DFT results

Compound, System, Functional, Remark, out-of-plane IR intensity per cell [km/mol]
(101) surface of α-cristobalite SiO2 with 4.9 Q³ silanols/nm², "band of the torsion of OH bonded to Si (one mode per cell) at the reacting site before the step O-HfBr3* + H2S → O-HfBr2(SH)* + HBr (earlier: HfBr4 binds at O-H and loses Br as HBr), cell area 1.6 nm²", rev-vdW-DF2, not checked against measurements, 0.6
"Si(100)-(2×1), with one H on each dimer atom", "band of the bend of SiH bonded to three Si (8 modes per cell) at the reacting site after the step Si-H* + MoCl5 → Si-MoCl4* + HCl, 1.2 nm² cell", GGA-PBEsol, not checked against measurements; the product may have lower forms, 1.0